Within r2SCAN, Ba2CuO2Se [P4/mmm, No. 123] is found to have a mean on-site interatomic force constant (IFC) for Ba of 94 N/m, a mean on-site interatomic force constant (IFC) for Cu of 152 N/m, a mean on-site interatomic force constant (IFC) for O of 99 N/m and a mean on-site interatomic force constant (IFC) for Se of 61 N/m.